Simulation summary

Ba6SnNb4O18 (R-3m), (10-17) surface, ending in BaO over O, BaO, BaO and Ba, from the bulk band edges / hybrid DFT (HSE06) / electron affinity: 0.53 eV
CdZn2Te3 (#9), fluorine dopant on a tellurium site (F_Te), site 4a at 0.13 0.26 0.87 / hybrid DFT (HSE06) / trap level Et − Ev (+1/-1): 1.30 eV / trap depth Ec − Et (+1/-1): 0.71 eV